At the LDA level, AgCu8 (I4/mmm) (remark: doubtful: it includes the strain energy of another functional's geometry) shows an energy relative to the P-31m structure of -11.15 meV/atom.